Computed values

When Ca3MgF8 (space group Pm-3m) is calculated with PET-MAD-S 1.6 (machine-learned potential) (remark: doubtful: the cell and its end members may not have kept one structure), the ΔE_mix vs. Fm-3m CaF2 and Fm-3m MgF2 is 30.78 meV atom⁻¹. When tetragonal CaMgF4 (space group P4/mmm, No. 123) is calculated with r2SCAN (remark: doubtful), the ΔE_mix vs. Fm-3m CaF2 and Fm-3m MgF2 is 53.50 meV atom⁻¹.